First-principles data

When WO<sub>2</sub>(C<sub>6</sub>H<sub>5</sub>O)(OH)<sub>2</sub>⁻ (aq) (trigonal bipyramidal, singlet, ligand bound by 1 phenolic O; ligand, in any protonation state: phenolate) is calculated with B3LYP-D4/C-PCM with no outer waters, the bond length from W to the ligand's phenolic O is 1.979 Å, the bond length from W to oxo is 1.752 Å, the shortest bond length from W to hydroxide is 1.959 Å and the longest bond length from W to hydroxide is 2.000 Å.